vitreous Y2Si2O7, reaction Y-O + NH3 → Y-NH2 + H-O of one molecule with one Y-O bond, at one 2.37 Å bond picked as typical, with the attacked Y bonded to 7 O, and the leaving O to 1 Si and 2 Y at angles of 87° and 129° to the bond by r²SCAN+rVV10 (remark: a learned potential made the glass; other bonds change too; rough, as the saddle's unstable mode wasn't resolved; the attacked bond doesn't fully break) → zero-point correction to the transition-state energy (relative to the free gas and the empty glass) 0.08 eV
MgZnO2(Pmc21):Hf_Mg 12.5%, 2.6×10²¹ cm⁻³, ordered alloy, periodic array of neutral dopants, at the undoped r2SCAN lattice, site symmetry m, no spin-orbit coupling by LAK on r²SCAN geometries (remark: not checked against measurements; the host is distorted throughout the cell; one dopant per cell can't show mixed charge states) → number of free carriers per dopant in the host's bands 0.00
amorphous In-Zn-O with In:Zn = 1:5, O atom (bonded to 1 In and 3 Zn; 3.15 Å from the defect) at an O vacancy (charge +2; the missing O was bonded to 4 Zn; nearest metals Zn at 2.0 Å, Zn at 2.1 Å, Zn at 2.3 Å, Zn at 2.5 Å and Zn at 3.3 Å) by LAK on r²SCAN geometries (remark: such values missed their lab check; a learned potential made the glass; includes a lasting rearrangement of the glass) → quadrupole coupling C_Q of ¹⁷O -1.91 MHz
the aqueous equilibrium [As(C2O4)(OH)4]⁻ ⇌ [AsO2(C2O4)(OH)]²⁻ + H2O + H⁺, ligand, in any protonation state: oxalate by PBE0-D3(BJ)/SMD//B3LYP-D4 with no outer waters and a literature proton hydration energy (remark: the same calculation in ωB97M-V/SMD missed its lab check; the method's mean absolute error on like measurements is 4.1 log units) → pKa at 25 °C 11.5
zinc-blende GaAs (space group F-43m), S on As's site next to a vacancy of Ga, charge -1, spin 1/2, about Cs symmetry, nucleus: As with 4 Ga at 2.45 to 2.47 Å, 4.16 Å from the atom with the most spin, mean of 2 alike by DD-PBE0 on HSE06 geometries (remark: rough, as it's sensitive to the k-mesh) → quadrupole coupling eQVzz/h of ⁷⁵As -5.88 MHz
an O vacancy near the interface of Al2O3 on Ga-terminated GaSb(001), 0.2 Å into the amorphous Al2O3 from interface 1, the upper cation-terminated (001) face of GaSb against Al2O3, total charge +1, reaction: H in the O vacancy → the vacancy + H on a nearby anion by HISS (remark: one path at one site in one model; the products have a lower arrangement; not checked against measurements) → reverse barrier 0.79 eV, reaction energy (final less initial state) 1.28 eV
bilayer MoSSe with the Se–Se interface (S–Mo–Se/Se–Mo–S) and AbA BcB stacking, at -4% biaxial strain, sites lettered from the bottom, anions in capitals by DFT-LDA (remark: not checked against measurements) → theoretical band gap 1.23 eV
zinc-blende ZnS(110), with one H2S for each top Zn, a third of them split into SH and H, band of the less bonded S-H stretch of hydrogen-bonded SH2 bonded to Zn (one mode per cell) at the reacting site before the step S-H* + SiMe3(NMe2) → S-SiMe3* + HNMe2, 1.2 nm² cell by rev-vdW-DF2 (remark: not checked against measurements) → infrared intensity (per cell, field normal to the surface) 0.3 km/mol
MoSSe/BP bilayer (MoSSe as S-Mo-Se from the bottom, BP uppermost) in AbA Ca stacking, sites lettered from the bottom, anions in capitals, strained to a common lattice by HSE06-D3(BJ) on r²SCAN+rVV10 geometries (remark: not checked against measurements; sensitive to the layer spacing, which this method didn't relax) → energy relative to AbA Bc stacking 58.16 meV per unit cell
uncovered (0001) face of cobalt, surface Co atom (bonded to 9 Co, and to F of the adsorbate; level with the adsorbate-free surface's top heavy atom; one of 7 alike) beside the adsorbed product of the step WF6 → WF5* + F*, coverage 1.19 per nm² by r²SCAN+rVV10 (remark: the product may have lower forms) → shortest bond length Co-Co 2.41 Å, longest bond length Co-Co 2.57 Å, bond length Co-F (to the adsorbate) 2.03 Å
aqueous-phase oxidation of Si(GeH3)(OH)2-GeH3 (a cluster representing SiGe) at the Si-Ge bond by the HO2⁻ ion, 1 further explicit water, etchant at 1 mol/L, multistep oxidation by B3LYP-D4/C-PCM (remark: this method missed its lab check; with so few waters the barrier may be far off; ωB97M-V's barriers for Ge and SiGe are far above those from measured etch rates) → Gibbs energy rise at 25 °C (between the two points that set ωB97M-V's barrier) 37.4 kJ/mol
bare anatase TiO2(101), N atom (bonded to 2 C and Si) of intact adsorbed SiH3(NiPr2), coverage 0.86 per nm² by HSE06 ΔSCF on r²SCAN+rVV10 geometries (remark: its lab check passed, but had no case like this) → core-level N 1s binding energy (from the vacuum level of the adsorbate-free surface, calibrated to one measured line) 403.55 eV
bare θ-TaN(0001), ending in Ta, surface Ta atom (bonded to 3 N, and to Cl of the adsorbate; level with the adsorbate-free surface's top heavy atom; one of 5 alike) beside reacted HfCl4 (split into Cl2Hf (on Ta) and 2 × Cl (on Ta)), coverage 1.12 per nm² by PBEsol ΔSCF on r²SCAN+rVV10 geometries (remark: its lab check passed, but had no case like this; the surface is metastable, as it has a lower form; its calibration, in a metal, may not carry over; other products may be lower) → core-level Ta 4f7/2 binding energy (from the Fermi level, calibrated to one measured line) 22.71 eV
reaction Si2H6* → 2 SiH3* on Si-terminated NbSi2(10-12) precovered with 7.8 CH3O per nm², 1.53 nm² cell by r²SCAN+rVV10//rev-vdW-DF2 (remark: the same calculation in rev-vdW-DF2 missed its lab check on clean surfaces' barriers; the surface itself rearranges; an adsorbed state may be short-lived; it may split as it lands; the barrier may be too low, as DFT didn't follow the whole path) → activation barrier from the adsorbed reactant 3.01 eV
gaseous YPhCl2, name: dichloro(phenyl)yttrium by CCSD(T)//ωB97X-D3(BJ) (remark: not checked against measurements) → vertical ionization energy 9.30 eV, adiabatic ionization energy (the cation is rearranged) 7.81 eV, vertical electron affinity 0.94 eV, adiabatic electron affinity (the anion is rearranged) 1.31 eV, anion vertical detachment energy (the anion is rearranged) 1.51 eV
diffusion of Hf along the Rh(111)–α-quartz SiO2(0001) coincidence boundary, SiO2 being O-terminated, matched at 13:4 surface cells, rotated by 13.9°, SiO2 strained by -1.5% and -1.5% by r2SCAN meta-GGA (remark: this method missed its lab check; an idealized interface; metastable, as the host can rebuild around the defect) → segregation energy from its most stable site in bulk Rh (negative if bound) -2.53 eV